r²SCAN+U gives CsCu$_3$Zn$_2$V$_2$O$_{10}$Cl (space group C2, #5) a Zn NQCC (absolute value) of 19.3 MHz, a highest-frequency Zn NQR line of 5.79 MHz, a main component V$_{zz}$ of the EFG tensor at V of 2.07 ×10²¹ V/m², a vanadium electric field gradient (EFG) asymmetry parameter of 0.11, a V NQCC (absolute value) of 2.61 MHz and a highest-frequency V NQR line of 0.558 MHz.
r²SCAN+rVV10 predicts that Tl$_2$SrCaBr$_6$ (space group R3, #146) has a Ca NQCC (absolute value) of 0.426 MHz and a highest-frequency Ca NQR line of 0.091 MHz.
r²SCAN+U predicts that K$_2$Zn$_4$Mn$_2$Si$_4$O$_{15}$ (space group Imm2, #44) has a Zn NQCC (absolute value) of 12.2 MHz, a highest-frequency Zn NQR line of 3.55 MHz, a main component V$_{zz}$ of the EFG tensor at Mn of 1.92 ×10²¹ V/m², a manganese electric field gradient (EFG) asymmetry parameter of 0.54, a Mn NQCC (absolute value) of 15.3 MHz and a highest-frequency Mn NQR line of 4.36 MHz.
r²SCAN predicts that Pr$_5$Ru$_3$Al$_2$ (space group I2$_1$3, #199) has an Al NQCC (absolute value) of 10.4 MHz and a highest-frequency Al NQR line of 3.12 MHz.